Computed values

Hf2BBi in No. 194 by r²SCAN => enthalpy of formation -0.56 eV per atom
CaSnSiS4 in No. 62 by r²SCAN+rVV10 => magnetization M 0.00 μB/atom
RbBa3S4 in No. 221 by time-dependent LDA => main EELS peak energy (TDDFT) 23.8 eV
MgZnO2 in R-3m by r²SCAN => electron density-of-states effective mass 0.318 mₑ, minimum directional electron effective mass 0.307 mₑ, largest principal value of the conduction-band effective mass tensor 0.361 mₑ, vertical energy gap from the conduction band edge to the next band up 2.92 eV, hole density-of-states effective mass 5.805 mₑ, hole effective mass in the lightest direction 2.064 mₑ
LiNbB4 in No. 191 by r²SCAN => ρ(300 K) 9.7 μΩ·cm
CsIClF in No. 8 by r²SCAN => volume per atom 33.6 Å3/atom
baddeleyite-type NbON in P21/c by r²SCAN => dn_avg/dP 0.65 10⁻³ per GPa, highest photoelastic stress coefficient 11.72 per TPa, maximum acousto-optic figure of merit M2 for longitudinal waves 4.97 10⁻¹⁵ s³/kg, maximum n⁷p²/(ρv) for Brillouin scattering 925 10⁻⁹ m² s/kg
AgBe2AlS4 in No. 160 by GGA-PBEsol => volume per atom 16.0 Å3/atom
KNa2VO4 in No. 121, spin-restricted by r²SCAN+rVV10 => enthalpy of formation -2.39 eV per atom
(NO2)(ClF2) in No. 10 by r²SCAN+D4 => volume per atom 14.8 Å3/atom
cubic perovskite RbPbCl3 in No. 221 by r²SCAN+rVV10 => theoretical density 3.75 g/cc, decomposition energy ΔEd (compound minus competing phases) 91 meV atom⁻¹, cohesion energy 3.30 eV per atom
Co3AuN in No. 221, transition: Curie by PBE linear response => Curie-Weiss temperature from linear response 819 K